{"compound": "wurtz-kesterite SnZnLi₂S₄", "method": "r2SCAN", "shear modulus of elasticity [GPa]": 20, "Young modulus [GPa]": 52}
{"compound": "monoclinic HfZn₂O₄", "space_group": "C2/m, monoclinic", "method": "r2SCAN+rVV10", "shear modulus of elasticity [GPa]": 50, "Young modulus [GPa]": 126}
{"compound": "zinc-blende CdSe", "method": "r2SCAN", "shear modulus of elasticity [GPa]": 15, "Young modulus [GPa]": 42, "experiment": "CdSe (F-43m): Young's modulus = 53 GPa (film, on GaSb (211)B substrate, nanoindentation); CdSe (P63mc): shear modulus = 15.3 GPa"}
{"compound": "cubic ZnPtTi₆", "space_group": "Pm3̄, cubic", "method": "r2SCAN", "shear modulus of elasticity [GPa]": 58, "Young modulus [GPa]": 152}
{"compound": "tetragonal In₂AgAsTe₂", "space_group": "I4̄m2, tetragonal", "method": "r2SCAN+rVV10", "shear modulus of elasticity [GPa]": 17, "Young modulus [GPa]": 45}
{"compound": "tetragonal Ni₁₅Fe₄Li", "space_group": "P4/mmm, tetragonal", "method": "r2SCAN", "shear modulus of elasticity [GPa]": 99, "Young modulus [GPa]": 254}
{"compound": "trigonal Ti₃TeS₅", "space_group": "P3m1, trigonal", "method": "r2SCAN", "shear modulus of elasticity [GPa]": 20, "Young modulus [GPa]": 49}
{"compound": "CaRh4Si3", "space_group": "P4/mmm", "method": "r2SCAN", "shear modulus of elasticity [GPa]": 71.3, "Young modulus [GPa]": 185}
{"compound": "orthorhombic GaNi₂Y", "space_group": "Pmma, orthorhombic", "method": "r2SCAN", "shear modulus of elasticity [GPa]": 52, "Young modulus [GPa]": 134}
{"compound": "perovskite ScYO₃", "method": "r2SCAN", "shear modulus of elasticity [GPa]": 89, "Young modulus [GPa]": 230}
{"compound": "zinc-blende BiGa", "method": "r2SCAN+rVV10", "shear modulus of elasticity [GPa]": 24, "Young modulus [GPa]": 62}
{"compound": "perovskite MnSmO₃", "method": "r2SCAN", "shear modulus of elasticity [GPa]": 76, "Young modulus [GPa]": 198}
{"compound": "orthorhombic Al₂MgSiN₄", "space_group": "Pmn2₁, orthorhombic", "method": "r2SCAN", "shear modulus of elasticity [GPa]": 123, "Young modulus [GPa]": 306}
{"compound": "NaCl-type HfC", "method": "r2SCAN", "shear modulus of elasticity [GPa]": 195.1, "Young modulus [GPa]": 463, "experiment": "shear modulus = 179 GPa (rock salt), Young's modulus = 420 GPa (rocksalt, 298 K)"}
{"compound": "cubic ZnNi₂Ge", "space_group": "Fm3̄m, cubic", "method": "r2SCAN+rVV10", "shear modulus of elasticity [GPa]": 45, "Young modulus [GPa]": 126}
{"compound": "CdGeO3 ilmenite", "space_group": "R-3", "method": "r2SCAN", "shear modulus of elasticity [GPa]": 61, "Young modulus [GPa]": 163}
{"compound": "rhombohedral Zr₂CN", "space_group": "R3̄m, rhombohedral", "method": "r2SCAN", "shear modulus of elasticity [GPa]": 180, "Young modulus [GPa]": 436}
{"compound": "orthorhombic GaSbO₄", "space_group": "Cmmm, orthorhombic", "method": "r2SCAN", "shear modulus of elasticity [GPa]": 110, "Young modulus [GPa]": 281}
{"compound": "orthorhombic Ta₃SiTe₆", "space_group": "Pnma, orthorhombic", "method": "r2SCAN+rVV10", "shear modulus of elasticity [GPa]": 27, "Young modulus [GPa]": 66}
{"compound": "tetragonal MoO₃", "space_group": "P4/nmm, tetragonal", "method": "r2SCAN+U", "shear modulus of elasticity [GPa]": 73, "Young modulus [GPa]": 179}
{"compound": "orthorhombic SnVNb₂H", "space_group": "Ama2, orthorhombic", "method": "r2SCAN", "shear modulus of elasticity [GPa]": 82, "Young modulus [GPa]": 210}
{"compound": "orthorhombic CuTi₄O₂", "space_group": "Cmcm, orthorhombic", "method": "r2SCAN", "shear modulus of elasticity [GPa]": 95, "Young modulus [GPa]": 245}
{"compound": "LiMnO4·3H2O", "space_group": "P63mc", "method": "r2SCAN", "shear modulus of elasticity [GPa]": 14, "Young modulus [GPa]": 35}
{"compound": "rhombohedral IrCaF₆", "space_group": "R3̄, rhombohedral", "method": "r2SCAN", "shear modulus of elasticity [GPa]": 12, "Young modulus [GPa]": 29}